Crystal & Case & Method & Remark & Result \\
\hline
interstitial O2 in a-InGaZnO with In:Ga:Zn = 3:2:1 & next to a void, where at charge 0 it settles as molecular O2 in the triplet state, both O atoms lacking bonds to metal cations & r²SCAN & a learned potential made the glass; not checked against measurements, and a related check on crystals missed; one site in one model & effective correlation energy U_eff 0.56 eV \\
nitrogen substituting for oxygen in amorphous InGaZnO4 with a low density of 4.75 g/cm³ & original O-site coordination: 1 Ga + 2 In at 1.82, 2.07 and 2.17 Å, respectively & HISS & a learned potential made the glass; not checked against measurements, and a related check on crystals missed; a single hole may be bound too weakly; one site in one model & effective correlation energy U_eff 1.80 eV \\
substitutional N at the O site in a-InGaZnO with In:Ga:Zn = 4:1:1 & mean of the values at the individual sites & HISS & a learned potential made the glass; not checked against measurements, and a related check on crystals missed; a single hole may be bound too weakly & effective correlation energy U_eff 0.37 eV \\
self-trapped holes (a peroxide at charge +2) in amorphous In2O3 & on atoms within a few Å of an O site at the top of the valence band, originally bonded to In at 2.06 Å, In at 2.12 Å, In at 2.35 Å & HISS & a learned potential made the glass; not checked against measurements, and a related check on crystals missed; a single hole may be bound too weakly; one site in one model & effective correlation energy U_eff -0.94 eV \\
O interstitial in 1:1:2 (In:Ga:Zn) amorphous In-Ga-Zn oxide & site with a peroxide configuration at q = 0, O–Ga = 1.93 Å and O–In = 2.19 Å on one O, O–In = 2.07 Å and O–Zn = 2.20 Å on the other & DD-PBE0 & a learned potential made the glass; not checked against measurements, and a related check on crystals missed; a single hole may be bound too weakly; one site in one model & effective correlation energy U_eff -0.48 eV \\
interstitial H near the interface of pseudomorphic Al0.25Ga0.75N on GaN(0001) & 2.5 Å into the Al0.25Ga0.75N from interface 1, the Ga face, (0001), of GaN against Al0.25Ga0.75N, bonded to 1 N at charge +1, bonded to 3 Ga at charge -1 & TASK & one site in one model; the same calculation in HSE06 missed its lab check & Hubbard U of the defect level, U_eff, with q = 0 as the middle charge state -1.85 eV \\
O interstitial near the SiO2/Si3N4 interface & 5.5 Å inside a-SiO2 from interface 1, Si coordination number 2 (q = 0) and 2 (q = -2) & TASK & one site in one model; the defect moves or rebonds away from this site; not converged with the cell's size; its depth differs with its charge; the same calculation in HSE06 missed its lab check & Hubbard U of the defect level, U_eff, with q = -1 as the middle charge state 0.06 eV \\
N dopant at the O site of amorphous In-Zn-O with cation ratio In:Zn = 1:2 & 4-fold O site, pre-defect distances 1.95/1.98 Å to Zn and 2.17/2.28 Å to In & HSE06 (relaxed in HSE06) & a learned potential made the glass; not checked against measurements, and a related check on crystals missed; one site in one model & effective correlation energy U_eff 0.44 eV \\
interstitial H near the interface of SiO2 on Si(001) under 1.5% biaxial tension & 8.2 Å into Si from interface 1, 2 Si bonds at q = +1, 1 Si bonds at q = -1 & r²SCAN & one site in one model; the same calculation in HSE06 missed its lab check & Hubbard U of the defect level, U_eff, with q = 0 as the middle charge state 0.11 eV \\
near-interface trivalent silicon (two N back bonds, one O back bond), Si2N2O on Si(001) & d_int = 3.4 Å (in a-Si2N2O, from interface #2) & HSE & one site in one model; this method missed its lab check & Hubbard U of the defect level, U_eff, with q = 0 as the middle charge state -0.33 eV \\
substitutional N at the O site in a-InGaZnO with In:Ga:Zn = 2:1:2 & where the host O had one 1.82 Å bond to Ga and three bonds to In of 2.17, 2.27 and 2.31 Å & HISS & a learned potential made the glass; not checked against measurements, and a related check on crystals missed; a single hole may be bound too weakly; one site in one model & effective correlation energy U_eff -0.25 eV \\
single oxygen vacancy near the interface between (100)-oriented orthorhombic Hf0.5Zr0.5O2 and the amorphous SiO2 beneath it & 5.7 Å into orthorhombic Hf0.5Zr0.5O2 from interface 2, site bonded to 2 Hf + 1 Zr & TASK & one site in one model; a nearby site is lower; a lower state of another sort isn't counted; the same calculation in HSE06 missed its lab check & Hubbard U of the defect level, U_eff, with q = 0 as the middle charge state 1.04 eV \\
amorphous In-Ga-O (In:Ga = 3:1) containing one interstitial O2 molecule & next to a void, where at charge 0 it settles as molecular O2 in the triplet state, both O atoms lacking bonds to metal cations & HSE & a learned potential made the glass; not checked against measurements, and a related check on crystals missed; one site in one model & effective correlation energy U_eff -0.27 eV \\
interstitial H near the SiO2/Si0.75Ge0.25(001) interface, with the Si0.75Ge0.25 strained to Si & site 6.8 Å into the Si0.75Ge0.25 layer from interface 2, +1 charge state bonded to 1 Ge + 1 Si, -1 charge state bonded to 1 Si & HSE & one site in one model; its depth differs with its charge; this method missed its lab check & Hubbard U of the defect level, U_eff, with q = 0 as the middle charge state -0.37 eV \\
vacant O site near the boundary between non-crystalline Al2O3 and non-crystalline InGa3Zn2O8 & 6.5 Å deep in the a-InGa3Zn2O8 layer measured from interface 2, bonded to 1 Ga, 2 In and 1 Zn & r²SCAN & one site in one model; a nearby site is lower; a lower state of another sort isn't counted; not converged with the cell's size; a lower structure may be missing; the same calculation in HSE06 missed its lab check & Hubbard U of the defect level, U_eff, with q = +1 as the middle charge state -1.37 eV \\
O interstitial in 1:4:1 (In:Ga:Zn) amorphous In-Ga-Zn oxide & site hosting a peroxo group at defect charge 0, one O having Ga and Zn neighbors at 1.90 and 2.00 Å respectively, its partner two Ga at 2.00 and 2.18 Å & HSE & a learned potential made the glass; not checked against measurements, and a related check on crystals missed; a single hole may be bound too weakly; one site in one model & effective correlation energy U_eff 0.09 eV \\
interstitial O2 in a-InGaZnO with In:Ga:Zn = 3:1:1 & mean over sites next to voids & HSE & a learned potential made the glass; not checked against measurements, and a related check on crystals missed & effective correlation energy U_eff 0.25 eV \\
O_i defect in amorphous In-Zn oxide, cation ratio In:Zn = 1:1 & at a site where it rests at charge 0 as a peroxide ion, with O bonded to Zn at 2.08 Å, In at 2.18 Å, and O bonded to Zn at 1.96 Å, In at 2.19 Å, Zn at 2.36 Å & HSE & a learned potential made the glass; not checked against measurements, and a related check on crystals missed; a single hole may be bound too weakly; one site in one model & effective correlation energy U_eff -0.92 eV \\
near-interface O vacancy at Al2O3 on cation-terminated In0.5Ga0.5As(001) & 0.8 Å into the amorphous Al2O3 from interface 2, the lower cation-terminated (001) face of In0.5Ga0.5As against Al2O3, at a site bonded to 1 Al + 1 Ga + 1 In & r²SCAN & one site in one model; includes a wider rearrangement of the stack; the same calculation in HSE06 missed its lab check & Hubbard U of the defect level, U_eff, with q = 0 as the middle charge state 1.18 eV; Hubbard U of the defect level, U_eff, with q = -1 as the middle charge state 0.02 eV \\
O_i defect in amorphous In-Ga oxide, cation ratio In:Ga = 2:1 & site hosting a peroxo group at defect charge 0, one O having In neighbors at 2.26 and 2.35 Å, its partner Ga at 1.93 Å and In at 2.21 and 2.40 Å & HISS & a learned potential made the glass; not checked against measurements, and a related check on crystals missed; a single hole may be bound too weakly; one site in one model; includes a lasting rearrangement of the glass & effective correlation energy U_eff -0.25 eV \\
N dopant at the O site of amorphous In-Zn-O with cation ratio In:Zn = 1:3 & O site, originally CN = 4 with r(O–Zn) = 1.96, 1.96, 2.00, 2.05 Å & r²SCAN & a learned potential made the glass; not checked against measurements, and a related check on crystals missed; a single hole may be bound too weakly; one site in one model; the holes would rather be in the valence band & effective correlation energy U_eff 0.78 eV \\
carbon interstitial (C_i) in the vicinity of the SiO2–4H-SiC(11-20) interface & 6.4 Å into the 4H-SiC from interface 1, bonded to 1 C + 2 Si at charge +2, bonded to 1 C + 3 Si at charge -2 & TASK & one site in one model; the same calculation in HSE06 missed its lab check & Hubbard U of the defect level, U_eff, with q = +1 as the middle charge state 0.52 eV; Hubbard U of the defect level, U_eff, with q = 0 as the middle charge state 0.78 eV; Hubbard U of the defect level, U_eff, with q = -1 as the middle charge state 0.33 eV \\
an interstitial O2 molecule in amorphous Ga-Zn oxide (Ga:Zn = 1:5) & at a site beside a void where it rests at charge 0 as a triplet O2 molecule, with O bonded to Zn at 2.44 Å, and O bonded to Zn at 2.40 Å & HSE & a learned potential made the glass; not checked against measurements, and a related check on crystals missed; one site in one model & effective correlation energy U_eff 0.12 eV \\
interstitial H near the Si0.75Ge0.25/Si(001) heterointerface, Si0.75Ge0.25 coherent with the Si substrate & 6.8 Å into Si from interface 1, 2 Si bonds at q = +1, 1 Si bonds at q = -1 & r²SCAN & one site in one model; the same calculation in HSE06 missed its lab check & Hubbard U of the defect level, U_eff, with q = 0 as the middle charge state -0.11 eV \\